First-principles data

At the r²SCAN level, Ag2Al2STeSe2 (space group C2) (+1% biaxial strain in the (001) plane) shows a volume of 25.3 Å³/atom.